| formula | symmetry | system | functional | remark | result |
|---|---|---|---|---|---|
| ZnO (space group P63mc) doped with 1.2×10²¹ cm⁻³ Sc (2.78% of the Zn sublattice) | - | periodically doped with neutral impurities, r2SCAN cell parameters from before doping, excluding SOC | LAK on r2SCAN geometries | the same calculation in HSE06 missed its lab check | c-axis optical effective mass of the undoped host at the same electron density in the rigid-band approximation 0.458 m_e; optical mass tensor component normal to c for undoped host bands rigidly filled to the same electron density 0.475 m_e |
| aluminum on the indium site with added hydrogen near the interface of a-Al2O3 on a-In3GaZn2O8 | - | depth in a-In3GaZn2O8 = 2.3 Å, relative to interface 1 | HSE06 | one site in one model; one charge is only metastable; the glass itself may hold the carrier; this method missed its lab check | (+1/-1) charge transition level above the VBM of amorphous In3GaZn2O8 3.16 eV; (0/-1) charge transition level above the VBM of amorphous In3GaZn2O8 2.40 eV |
| SiF3I adsorbed on Ru/Si-terminated CsCl-type RuSi(110) | - | - | rev-vdW-DF2 | this method missed its lab check | Ead (negative = bound) -0.52 eV; formation energy (gas-phase reference states: HF, SiH4, HI, H2) -4.95 eV |
| monoclinic HfO2 | P2_1/c | Hf-site Hg (Hg(Hf)), μ_tot(q = -3) = 1 μB, μ_tot(q = -4) = 0 μB, q = -3 in a metastable atomic configuration | r2SCAN + one-dimensional multiphonon theory with HSE06 coupling | one charge is never the lowest (negative U); it has rearranged away from the named sites; the repulsion is overstated; such values missed their lab check badly, and real capture can be far faster | electron trapping cross-section at 300 K, direct multiphonon mechanism, trap charge -3 before capture 5.8e-21 cm² |
| α-cristobalite SiO2(101) surface with 4.9 single silanol groups per nm² | - | band of the C-C stretch of CH bonded to two C and Hf (mixed with the bend of CH bonded to two C and Hf; C-C stretch of CH3 bonded to C; the 3rd highest in wavenumber of 3 such; 2 modes per cell) at the reacting site after the step O-H* + Hf(MeCp)2Me(OMe) → O-Hf(MeCp)2(OMe)* + CH4, slab model with a cell area of 1.6 nm² | PBEsol | such values missed their lab check in r2SCAN+rVV10; the product may have lower forms | intensity-weighted mean harmonic frequency 1247 cm⁻¹ |
| amorphous InGaZnO4 (a-InGaZnO4) | - | Ga atom (with a share of the trapped electrons; neighbours O at 1.88, 1.89 and 1.91 Å; nearest metal In at 2.79 Å; 3.29 Å from the defect) at interstitial H (charge -1; as a hydroxyl; nearest metals Ga at 2.6 Å, Zn at 2.6 Å, Zn at 2.8 Å, In at 2.9 Å and In at 3.1 Å) | HSE06 ΔSCF on r2SCAN geometries | not checked against measurements; a learned potential made the glass; metals trap two of the electrons, and in HSE06 such forms are almost never as stable as charge +1; without the cell's charged background, about 0.2 eV higher per unit of positive charge | gallium 2p core-level binding energy minus its mean value in the film without defects -0.54 eV |
| clean (0001) facet of Ru | - | reaction Hf(NMe2)4 → C8H23HfN4* + H* (by C-H scission; Hf(NMe2)4 = tetrakis(dimethylamido)hafnium) at a full inhibitor layer of (dimethylamino)trimethylsilane (bound by SiMe3(NMe2) → SiC5H14N* + ½ H2; 1.9 per nm²), less one molecule per cell,, cell footprint 1.57 nm², gas pressure set to 10 Pa | transition-state theory on rev-vdW-DF2//r2SCAN+rVV10 | not checked against measurements; an unconfirmed saddle; the inhibitors move aside, over an unknown barrier; with estimated vibrations | log10(k_rev/s⁻¹) at 250 °C 3.5; log10 of the reactive sticking coefficient at 250 °C 0.0 |
| reaction AlH(Cp)* → AlH* + (Cp)* on Al-terminated RuAl(100) | - | - | optB88-vdW//rev-vdW-DF2 | the same calculation in rev-vdW-DF2 missed its lab check; DFT didn't follow the whole path | activation barrier relative to the adsorbed reactant 0.36 eV |
| Zr2Al3 | Fdd2 | r²SCAN geometry, c < a < b setting | HSE06 + Boltzmann transport with a constant mean free path | the same calculation in r2SCAN missed its lab check; so anisotropic that a polycrystal's value can lie far from the mean | 295 K ordinary Hall coeff. (low field, B along a, − for electrons, + for holes) 4.59 ×10⁻¹⁰ m³/C; low-field ordinary Hall constant at 295 K for a field applied along the b direction (positive if hole-like) 2.56 ×10⁻¹⁰ m³/C; ordinary Hall coefficient R0 in the low-field limit (T = 295 K, H ∥ c, negative for electrons) 6.50 ×10⁻¹⁰ m³/C; orientationally averaged weak-field ordinary Hall coefficient at 295 K 4.55 ×10⁻¹⁰ m³/C |
| the gas-phase ion-pair formation e⁻ + BMeCl2 → BMeCl⁺ + Cl⁻ + e⁻ | - | - | PBE0-D3(BJ)//ωB97X-D3(BJ) | not checked against measurements | thermodynamic threshold (T = 0 K) 8.38 eV |
| gaseous WOCl3 | - | - | ωB97X-D3(BJ) | - | net dipole moment 1.29 D |
| Si substituting for Mo at the coincidence interface of tetragonal MoSi2(110) with Ru(0001) | - | most stable site, one antisite atom per 1.24 nm², matched at 7:19 surface cells, rotated by 4.2°, Ru strained by 1.6% and 1.3% | r²SCAN | an idealized interface, with no sites tried inside the Ru; a lower structure may exist; a lower, rearranged form isn't counted | minimum Si-Ru distance from the antisite atom 2.41 Å; nearest-neighbour Si-Si distance of the antisite atom 2.42 Å; minimum Si-Mo distance from the antisite atom 2.86 Å; Bader charge on the Si antisite atom -0.16 e; atomic volume of the Si antisite from Voronoi tessellation 14.0 Å^3 |
| gaseous BMe2(NEtMe) | - | name: (ethylmethylamino)dimethylborane | PBE0-D3(BJ)//ωB97X-D3(BJ) | - | vertical ionisation energy (VIE) 8.66 eV |
| bare NiAl(110) following bromine adsorption, 8.7 × 10¹⁴ cm⁻² Br added | - | in-plane supercell area: 0.92 nm2 | r2SCAN+rVV10 | - | initial-state mean Bader charge of the surface nickel atoms that go on to bond 1 added Br -1.81 e; mean net atomic charge (Bader) after modification, surface Ni with 1 added Br neighbours -1.59 e; ⟨d(Ni–Al)⟩ of the intact back bonds before modification for surface Ni bonded to 1 of the added Br atoms 2.448 Å; mean Ni–Al back-bond length after modification, intact back bonds of surface Ni bonded to 1 added Br 2.448 Å |
| Ir | Fm-3m | randomly placed Si atoms on Ir sites, 12.0 per 100 lattice sites | PBEsol | - | typical spacing from one silicon atom to the closest other silicon atom 2.94 Å; typical distance d(Si–Ir) to the closest Ir atom 2.51 Å; typical spacing from one iridium atom to the closest other iridium atom 2.66 Å |
| amorphous SiO2 with one OH group to six Si (modelled as Si36O75H6) | - | reaction Si-OH + H2O → Si-OH + H2O of one molecule with one Si-OH bond, at one 1.62 Å bond picked as typical, with the attacked Si bonded to 4 O, and the leaving O to 1 H and 1 Si at an angle of 118° to the bond, with the molecule beside it, before it reacts | r2SCAN+rVV10 | the glass is a bond-switching model | net Bader charge of the silicon atom under attack 3.26 e; atoms-in-molecules (AIM) net charge of the leaving oxygen -1.47 e; atoms-in-molecules (AIM) net charge of the molecule's oxygen -1.26 e; transferred-H Bader charge 0.66 e |
| aqueous conversion of [In(HO2)3(H2O)3] (octahedral, singlet, ligand bound by 3 O, protonated at O ×3) to [In(HO2)3(H2O)4] (pentagonal bipyramidal, singlet, ligand bound by 3 O, protonated at O ×3) | - | balanced by liquid water; ligand, in any protonation state: peroxide | PBE0-D3(BJ)/SMD//B3LYP-D4 with no outer waters | not checked against measurements | Gibbs energy change under standard-state conditions at 25 °C 27.1 kJ mol⁻¹ |
| H_i near the SiO2/Si0.75Ge0.25(110) interface, Si0.75Ge0.25 strained to Si | - | 5.2 Å into the amorphous SiO2 from interface 2, bonded to 1 O at charge +1, bonded to 1 Si at charge -1, Fermi level at the VBM of Si0.75Ge0.25, against H2 molecules | r²SCAN | one site in one model; not checked against measurements | defect formation energy in charge state +1 1.21 eV; defect formation energy in charge state 0 2.30 eV; defect formation energy in charge state -1 2.42 eV |
| zinc-blende GaP | - | Ga-site Na (Na(Ga)) | HSE06 | - | shortest Na–P bond length, q = -2 2.49 Å; distance of the Na atom from the lattice site, charge -2 0.07 Å |
| CHCHCHCHCHC adsorbed on the Rh (111) facet | - | - | r2SCAN+rVV10//rev-vdW-DF2 | the same calculation in rev-vdW-DF2 missed its lab check; the slab's lower magnetic state isn't used | ΔEf [CH4(g)/H2(g) reference] 5.60 eV |
| amorphous mixed oxide of indium, gallium and zinc in the atomic proportions 4:2:3 | - | O atom (bonded to 1 In and 2 Ga; 3.06 Å from the defect) at an O vacancy holding one H (charge +1; as H on metal; the missing O was bonded to 2 In and 1 Zn; nearest metals In at 2.0 Å, Zn at 2.1 Å, In at 2.1 Å, Ga at 3.5 Å and In at 3.5 Å) | r²SCAN | not checked against measurements; a learned potential made the glass; without the cell's charged background, about 0.2 eV higher per unit of positive charge; with the core hole its sign may differ | ΔEB(O 1s, initial state) with respect to the pristine-film O average -0.10 eV; change in the atom's initial-state O 1s binding energy on introducing the defect 0.08 eV |
| SiH2(OSiH3)–OSiH3 + H3PO4 reaction in water (Si–O cleavage, cluster model of hydrogen silsesquioxane) | - | extra explicit waters: 3, etchant: 1 M, mechanism: associative | PBE0-D3(BJ)/SMD//B3LYP-D4 | this method missed its lab check | relative Gibbs energy of the pre-reactive complex (25 °C, separated reactants as zero) 28.5 kJ mol⁻¹; free energy of the Si–O bond-forming transition state TS1 relative to the isolated reactants at 25 °C 64.1 kJ mol⁻¹; relative free energy ΔG of the adduct IM1 at 25 °C (separated reactants taken as zero) 59.8 kJ mol⁻¹; G(TS2) − G(separated reactants) for H transfer at 25 °C 61.9 kJ mol⁻¹; Gibbs free energy of the second intermediate (adduct) relative to the separated reactants at 25 °C 60.4 kJ mol⁻¹; Gibbs free energy change from the separated reactants to the product complex at 25 °C 32.6 kJ mol⁻¹ |
| amorphous mixed oxide of indium, gallium and zinc in the atomic proportions 1:2:1 | - | O atom (bonded to 1 In, 2 Ga and 1 Zn; 3.02 Å from the defect) at interstitial H (charge -1; as a hydroxyl; nearest metals Zn at 2.4 Å, Ga at 2.5 Å, Zn at 2.6 Å, Ga at 2.7 Å and Zn at 2.7 Å) | r²SCAN | not checked against measurements; a learned potential made the glass; it may ionize in a larger cell; metals trap two of the electrons, and in HSE06 such forms are almost never as stable as charge +1; without the cell's charged background, about 0.2 eV higher per unit of positive charge; with the core hole its sign may differ | ΔEB(O 1s, initial state) with respect to the pristine-film O average 0.62 eV; change in the atom's initial-state O 1s binding energy on introducing the defect 0.01 eV |
| indium-doped HfO2, monoclinic P21/c polymorph, 18.8% cation-site substitution, 4.69% of O sites vacant as compensation | - | zero stress, one Hf26In6O61 special quasirandom structure (SQS) | r²SCAN | - | ⟨ε^S⟩, static relative permittivity 16.4; minimum principal static dielectric constant (clamped, constant strain) 14.1; intermediate principal component of the static permittivity tensor (clamped) 17.0; largest principal static relative permittivity ε^S 18.2 |